Task: estimate the LDA result for eta-Sn₄Au [Ccce] (+3.6% uniaxial strain along [100], other dimensions held).
Answer: density of states within about 0.2 eV of the Fermi energy 0.484 states/eV per atom

Q: What does r2SCAN give for In₂CuAg₂Co [P3m1]?
A: The density of states within about 0.2 eV of the Fermi energy is 0.285 states/eV per atom, the spin polarization P close to the Fermi level is -19.74 % and the largest local spin magnetic moment μ_spin is 1.859 Bohr magnetons.